hybrid DFT (HSE06) predicts that the manganese protactinium oxide MnPaO₃ [R3̄c, No. 167] has a computed E_g (direct) of 0.86 eV.
DFT (r2SCAN) predicts that the niobium vanadium aluminum boride Nb₂VAlB₈ [P6/mmm, No. 191] has a bulk modulus of 258 GPa.
r²SCAN+rVV10 predicts that Y4CoAt5 [C2/m] has a total DOS at the Fermi energy calculated with SOC of 0.24 per eV per atom.
DFT (r2SCAN) gives intermetallic Sc₂PdZn [P4/mmm, No. 123] (remark: metallic, and in good metals electrons carry most of the heat) a bulk-to-shear modulus ratio of 2.25, a longitudinal wave speed c_L of 5.17 km s⁻¹, a v_t of 2.73 km s⁻¹, a v_m of 3.05 km s⁻¹, a Debye temp. of 346 K and a minimum lattice thermal conductivity κ_min of 0.86 W/m·K.
DFT (r2SCAN) predicts that the palladium scandium oxide Pd₃ScO₆ [Cmmm, No. 65] has a bulk modulus of 206 GPa.
DFT (r2SCAN) gives the chromium aluminum carbide Cr₃AlC [Pm3̄m, No. 221] a L* (CIELAB colour) of 75, a CIELAB red-green coordinate a* of 2, a CIELAB b* of -3 and a C* of 3.
DFT (r2SCAN) predicts that Ca5Pt4Au [P4/mmm] has an interband part of Im ε(ω) at a photon energy of 0.5 eV of 14, an interband part of Im ε(ω) at a photon energy of 0.75 eV of 31, an interband part of Im ε(ω) at a photon energy of 1 eV of 41, an interband part of Im ε(ω) at a photon energy of 1.25 eV of 57, an interband part of Im ε(ω) at a photon energy of 1.5 eV of 38 and an interband part of Im ε(ω) at a photon energy of 2 eV of 12.
r²SCAN+rVV10 predicts that the barium calcium yttrium selenide Ba₂CaYSe₄ [P2/m, No. 10] has an interband part of Im ε(ω) at a photon energy of 3 eV of 0.18 and an interband part of Im ε(ω) at a photon energy of 5 eV of 5.4.
DFT (r2SCAN) predicts that intermetallic Y₂FeNiAl₄ [Amm2, No. 38] has a relative change in magnetic moment per unit volumetric strain, (dM/M)/(dV/V) of 0.98 and a bulk modulus B of 88.4 GPa.
DFT (r2SCAN) predicts that Hf3ZrAu2 [P4mm] has an interband part of Im ε(ω) at a photon energy of 0.5 eV of 38, an interband part of Im ε(ω) at a photon energy of 0.75 eV of 45, an interband part of Im ε(ω) at a photon energy of 1 eV of 35, an interband part of Im ε(ω) at a photon energy of 1.25 eV of 25, an interband part of Im ε(ω) at a photon energy of 1.5 eV of 27 and an interband part of Im ε(ω) at a photon energy of 2 eV of 20.
DFT (r2SCAN) gives the lithium magnesium aluminum hydride LiMgAl₃H₁₂ [P2₁/c, No. 14] an average volume of lithium atoms by Bader partitioning of 3.7 Å^3, an average volume of magnesium atoms by Bader partitioning of 5.9 Å^3, an average volume of aluminum atoms by Bader partitioning of 6.0 Å^3 and an average volume of hydrogen atoms by Bader partitioning of 14.9 Å^3.
DFT (r2SCAN) predicts that the rhodium palladium tin boride Rh₄Pd₂Sn₂B [I4/mmm, No. 139] has a Rh-4d N(E_F) per eV per Rh atom of 1.20, a Pd-4d N(E_F) per eV per Pd atom of 0.76, a Sn-5s N(E_F) per eV per Sn atom of 0.029, a Sn-5p N(E_F) per eV per Sn atom of 0.034 and a B-2p N(E_F) per eV per B atom of 0.025.
hybrid DFT (HSE06) predicts that intermetallic Ba₂SrBi₂ [P3̄m1, No. 164] has a computed bandgap of 0.54 eV.
DFT (r2SCAN) predicts that SrIrPdIn2 [P4/nmm] has an indium 5p occupation number per atom of 2.1 and an occupied In 5p band center relative to the Fermi level of -2.83 eV.
DFT (r2SCAN) gives the palladium germanide Pd₂₁Ge₈ [I4₁/a, No. 88] a V/N of 15.0 A^3/atom.
DFT (r2SCAN) predicts that intermetallic LaAuZn [P6̄m2, No. 187] has a lanthanum 5d occupation number per atom of 2.5, an occupied La 5d band center relative to the Fermi level of -2.33 eV, a lanthanum 4f occupation number per atom of 0.2, an occupied La 4f band center relative to the Fermi level of -1.73 eV, a gold 5d occupation number per atom of 9.6 and an occupied Au 5d band center relative to the Fermi level of -4.93 eV.